First-principles data

We ran HISS + one-dimensional multiphonon theory with HSE06 coupling on substitutional phosphorus on the oxygen site (P(O)) in alpha-Al₂O₃ [R3̄c, no. 167] (net spin 0 μB at charge +1 and 1 μB at charge 0) (remark: a lower electronic state was found; one vibration describes it poorly; other routes probably dominate; such values missed their lab check badly, and real capture can be far faster) and found that its direct multiphonon electron capture cross-section at 300 K, charge state +1 is 7.8e-18 cm².
When the reaction Al(acac)I2* → AlI2* + acac* on Al/Co-terminated CoAl(110) (acac: acetylacetonate) is calculated with RPBE//rev-vdW-DF2 (remark: this method puts whole depositions too far uphill; an adsorbate has partly split; a bond is so stretched that an adsorbate may be little more than its pieces), the reaction energy with each species adsorbed separately is 1.56 eV.
When a surface O atom (bonded to O and 3 Zr; 1.1 Å below the adsorbate-free surface's top heavy atom) beside reacted F2 (split into 2 × F (on Zr)) on hydroxyl-covered monoclinic ZrO₂(1̄11) with a bridging OH density of 4.5 × 10¹⁴ cm⁻² (coverage 0.75 per nm²) is calculated with r2SCAN ΔSCF on r2SCAN+rVV10 geometries (remark: its lab check passed, but had no case like this; other products may be lower; less sure, as electrons probably drifted into a level that the hole pulls down), the oxygen 1s ionisation energy referred to the adsorbate-free surface's vacuum level after calibration against a single measured line is 537.71 eV, the O 1s relative binding energy (substrate line set to zero) is 3.05 eV and the final-state (screening) contribution to the O 1s binding energy shift from the substrate line is 0.68 eV.
When a single In adatom on Ru(0001), with a quarter layer of O in hcp hollows (2×2) (unreacted with the surface) is calculated with r2SCAN+rVV10 (remark: this method missed its lab check; the slab's magnetism may be an artefact), the −E_ads, relative to the free atom (positive for stable adsorption) is 3.14 eV.
We ran ωB97M-V/C-PCM//B3LYP-D4 on the aqueous oxidation of the Si-H bond of Si(OSiH3)2(SiH3)-H (a cluster model of silicon's native oxide) by HO2⁻ (3 further explicit waters, etchant at 1 mol/L, multistep oxidation) (remark: this method missed its lab check; no saddle was found, so a constrained structure stands in for it; in ωB97M-V/SMD it lies below a neighboring minimum, so is no barrier from that side) and found that its free energy of the Si–O bond-forming transition state TS1 relative to the isolated reactants at 25 °C is 25.3 kJ mol⁻¹.
When a two-atom system of uncharged V and Pb in free space (lowest electronic state found) is calculated with scalar-relativistic r2SCAN, the ε_HOMO(R = 2.2 Å) is -4.11 eV and the ε_HOMO(R = 2.4 Å) is -3.92 eV.
When C_i near the SiO₂/4H-SiC interface on the polar c-plane faces (2.2 Å into the amorphous SiO2 from interface 2, the C face, (000-1), of 4H-SiC against SiO2, bonded to 2 O + 1 Si at charge +2, bonded to 1 O + 2 Si at charge -2) is calculated with DFT-r2SCAN (remark: one site in one model; includes a wider rearrangement of the stack; the same calculation in HSE06 missed its lab check), the ε(+2/0) − E_VBM, 4H-SiC is 0.26 eV and the ε(0/-1) − E_VBM, 4H-SiC is 2.56 eV.
When a Pca2_1 Hf₀.₅Zr₀.₅O₂ (011) slab in vacuum (8 cation layers) (polar axis c, Hf and Zr in alternate planes, with 3 H2O taken up on each face and 1 × (H⁺ taken off on the positive face and H⁺ added on the negative face) per 37 Å² cell) is calculated with r2SCAN+rVV10 (remark: not checked against measurements), the polar displacement ratio u_mid/u_bulk (mid-film component along u_bulk) is 106 %, the in-plane polar displacement of cations relative to anions at the film centre (magnitude) is 0.210 Å and the cation off-centring towards the positive face, measured relative to the anions at the film centre is 0.223 Å.
We ran r2SCAN+rVV10 on the reaction Ru(dmbd)(CO)3 → Ru(dmbd)(CO)2* + CO* (dissociative adsorption; dmbd = 2,3-dimethylbutadiene) on bare Mo(110) (1.12 nm² cell) and found that its qB(reacting Mo, TS) is 0.60 e, its qB(reacting Ru, TS) is 0.57 e and its qB(reacting C, TS) is 0.21 e.
When an In atom (bonded to 6 O; 3.90 Å from the defect) at interstitial H (charge +1; as a hydroxyl; nearest metals Ga at 2.3 Å, Ga at 2.5 Å, In at 3.2 Å, Ga at 3.4 Å and In at 3.5 Å) in melt-quenched amorphous InGaZnO₄ (quench rate 270 K/ps) is calculated with DFT-r2SCAN (remark: such values missed their lab check, which had only other elements; a learned potential made the glass; includes a lasting rearrangement of the glass), the ¹¹⁵In C_Q is 135 MHz and the quadrupolar asymmetry is 0.29.
We ran ωB97M-V/SMD//B3LYP-D4 on the third intermediate in the aqueous cleavage of the Si-N bond of Si(NH2)2(OH)-NHSiH3 (a cluster model of silicon nitride) by HF with acetic acid (3 further explicit waters, etchant at 1 mol/L, its parts already together, associative path; at this point: adduct) and found that its Wiberg index of the scissile Si–N bond to the leaving group is 0.66, its IAO charge on the central Si atom is 1.80 e, its IAO-derived partial atomic charge on the N being displaced is -1.20 e and its Wiberg bond index (WBI) for the new Si-F bond is 0.47.
When gaseous AlF(CH3)2 is calculated with r2SCAN+rVV10, the energy of dimerization per dimer, negative for a bound dimer is -2.06 eV.